Computed values

With r²SCAN-D4//ωB97X-D3(BJ), we obtain for gaseous TaH4⁻ (triplet, anion of: tantalum tetrahydride) (remark: the singlet is spin-contaminated, so the true gap is probably about twice this) an electronic energy of the singlet state with respect to the triplet state of 0.39 eV.
With ωB97M-V//ωB97X-D3(BJ), we obtain for gas-phase cleavage of the parent ion AlHI$_{2}$⁺ into the fragment ion AlHI⁺ and atomic I (remark: not checked against measurements) a fragmentation energy at 0 K of 1.13 eV.